| Formula | Space group | System | Theory | Result |
|---|---|---|---|---|
| TaS₅ | P2₁/m | ultrathin sheet, 1 layer thick | r²SCAN | mean density of states in a window of roughly ±0.2 eV centred on E_F 0.259 states/eV per atom |
| V₃Te₂ | I4/mmm | - | HSE06+D3(BJ) | mean density of states in a window of roughly ±0.2 eV centred on E_F 0.556 states/eV per atom |
| (1 1 0) Heusler NdCu₂In surface | - | 4.7 Å thin film | MS-B86bl | mean density of states in a window of roughly ±0.2 eV centred on E_F 1.130 states/eV per atom; spin polarization P close to the Fermi level 47.23 %; largest on-site spin moment 3.152 μ_B |
| (0 0 1) Li₂AuSn₂ surface | I4₁/amd | 14.7 Å thin film | PBEsol+D3 | mean density of states in a window of roughly ±0.2 eV centred on E_F 0.416 states/eV per atom |